First-principles data

compound	space group	system	method	remark	result
hexagonal Ca1 Ge1 Mg1	P-62m, hexagonal	-	r2SCAN+D3(BJ)	doubtful: the gap is so narrow that the bands may be crossed or inverted	theoretical Eg (direct) 0.092 eV
Ge3SiC4	P-6m2	+2% uniaxial strain along [11-20]	GW (G₀W₀@r2SCAN)	-	theoretical Eg (direct) 2.094 eV
C14H8Se2	Pbca	at 2 GPa	HSE06+D3	-	theoretical Eg (direct) 3.109 eV; direction-averaged hole mass mh (harmonic mean) 1.176 m₀
POBr3	Pmn21	-	HSE06+D3	-	theoretical Eg (direct) 4.824 eV